1. Ge–H oxidation reaction of GeH3-H with the HO2⁻ ion in aqueous solution, oxidation in a single elementary step, 1 molar etchant, 3 more waters included explicitly: DLPNO-CCSD(T)/CBS//B3LYP-D4 plus ωB97M-V/SMD solvation (remark: this method missed its lab check; ωB97M-V's barriers for Ge and SiGe are far above those from measured etch rates) Gibbs free energy barrier at 25 °C (largest rise from the reactants or any preceding minimum) 117.4 kJ/mol, log10 of the Eyring rate constant per bond (s⁻¹) at 25 °C and 1 M etchant -7.8
2. aqueous cleavage of the In-O bond of In(OH)2(H2O)-OSi(OH)3 (a cluster model of a silicate of In) by water, 3 extra explicit H2O, pure water, hydrolysis reaction: LC-ωPBE-D3(BJ)/SMD//B3LYP-D4 (remark: this method missed its lab check; the metal has fewer neighbors than in many solids, so may react far more easily than its film; the metal may hold too few waters; ωB97M-V's barriers on metals are below measured ones; forms with a further bridge, which can be much lower, were left out) Gibbs free energy barrier at 25 °C (largest rise from the reactants or any preceding minimum) 30.7 kJ/mol, log10(k_Eyring/s⁻¹) per bond at 25 °C in pure water 7.4
3. the aqueous cleavage of the Si-O bond of SiF3-OSO2OH (a cluster model of SiO2 in sulfuric acid) by HF, 3 further explicit waters, etchant at 1 mol/L, associative path: r2SCAN-D4/SMD//B3LYP-D4 (remark: this method missed its lab check) Gibbs free energy barrier at 25 °C (largest rise from the reactants or any preceding minimum) 17.4 kJ/mol, log10 of the Eyring rate constant per bond (s⁻¹) at 25 °C and 1 M etchant 9.7
4. aqueous-phase Si–O bond cleavage by H2O in a Si(CH3)(OH)2-OSiH3 cluster model of low-k organosilicate glass, 3 additional explicit water molecules, pure water, associative mechanism: LC-ωPBE-D3(BJ)/SMD//B3LYP-D4 (remark: this method missed its lab check) Gibbs free energy barrier at 25 °C (largest rise from the reactants or any preceding minimum) 108.7 kJ/mol, log10(k_Eyring/s⁻¹) per bond at 25 °C in pure water -6.2
5. aqueous cleavage of the Si-O bond of SiF2-O in the ring SiF2O(SiH2O)3 (a cluster model of SiO2) by F⁻, associative alternative to the lowest reaction path identified, at 1 M etchant with 3 more explicit waters: r2SCAN-D4/SMD//B3LYP-D4 (remark: this method missed its lab check) Gibbs free energy barrier at 25 °C (largest rise from the reactants or any preceding minimum) 37.8 kJ/mol
6. Ge–Sn bond cleavage in Ge(OH)3-SnH3 (a cluster model of GeSn) by OH⁻ in aqueous solution, 3 additional explicit water molecules, 1 M etchant, associative mechanism: ωB97M-V/SMD//B3LYP-D4 (remark: this method missed its lab check) Gibbs free energy barrier at 25 °C (largest rise from the reactants or any preceding minimum) 75.5 kJ/mol, log10 of the Eyring rate constant per bond (s⁻¹) at 25 °C and 1 M etchant -0.4, decimal logarithm of the second-order Eyring rate coefficient per bond in dm³ mol⁻¹ s⁻¹ at 25 °C and infinite dilution -0.4
7. aqueous reaction Si(OSiH3)2(NH2)-OSiH3 + H2O (Si-O bond cleavage, silicon oxynitride cluster model), 3 additional explicit water molecules, pure water, associative pathway, not the lowest one found: ωB97M-V/C-PCM//B3LYP-D4 (remark: this method missed its lab check) Gibbs free energy barrier at 25 °C (largest rise from the reactants or any preceding minimum) 90.1 kJ/mol
8. aqueous cleavage of the Hf-O bond of Hf(OH)3-OZr(OH)3 (a cluster model of doped or mixed HfO2) by HF2⁻, 3 addl. explicit H2O, 1 M etchant, alt. path (not lowest found), ligand association at the metal first: r2SCAN-D4/SMD//B3LYP-D4 (remark: this method missed its lab check; the metal has fewer neighbors than in many solids, so may react far more easily than its film; the metal may hold too few waters; ωB97M-V's barriers on metals are below measured ones; forms with a further bridge, which can be much lower, were left out) Gibbs free energy barrier at 25 °C (largest rise from the reactants or any preceding minimum) 60.9 kJ/mol